When a free-standing (100) film of 6 cation layers cut from body-centred tetragonal (P42/mnm) AlN (2×1 slab with H2O adsorbed on both sides, 3 per 33 Å² on each, indexed to a 5.3 × 5.3 × 3.1 Å cell) is calculated with r2SCAN on r2SCAN+rVV10 geometries (remark: not checked against measurements), the energy relative to the bulk wurtzite (P63mc) phase and free H2O at 0 K is -255.3 meV per cation and the energy of the crystal that it was cut from relative to the bulk wurtzite (P63mc) phase is 63.7 meV per cation.